First-principles data

C$_{10}$H$_8$N$_2$S in P$\bar{1}$, #2, at 4.5 GPa / HISS / computed smallest direct gap: 4.359 eV / reciprocal of the direction-averaged inverse hole effective mass: 2.099 m₀